In experiments on PuAl4 (Imma), the density is 6.02 g/cm³ (UAl4 type, X-ray density, X-ray diffraction). Within DFT (r2SCAN), PuAl4 in Imma is found to have a density of 6.22 g/cm^3, an energy above the lowest-energy combination of other phases of 2 meV per atom, a cohesive energy per atom of 3.84 eV/atom and a density of states at the Fermi level of 0.67 per eV per atom.
CaCu₄Ge₄HfY in Imm2 was studied in DFT (r2SCAN), where its density equals 7.62 g/cm^3, its energy above the lowest-energy combination of other phases equals 14 meV per atom, its cohesive energy per atom equals 4.51 eV/atom and its density of states at the Fermi level equals 0.14 per eV per atom.